First-principles data

At the r2SCAN+rVV10//rev-vdW-DF2 level, the elementary step CH3NH2* → CH2NH2* + H* on the Si-terminated (011) surface of PtSi (axes b < a < c) (remark: the same calculation in rev-vdW-DF2 missed its lab check; the barrier may be too low, as DFT didn't follow the whole path; a much lower path may exist) shows an E_TS − E_IS, with the adsorbed reactant as initial state of 1.71 eV and an E_TS − E(gas-phase reactant) of -0.05 eV.

According to optB88-vdW//rev-vdW-DF2, the dissociation of adsorbed CH3CHCHC into adsorbed CH2CHCHC and H on Mo(110) (remark: the same calculation in rev-vdW-DF2 missed its lab check) has an E_TS − E_IS, with the adsorbed reactant as initial state of 0.54 eV.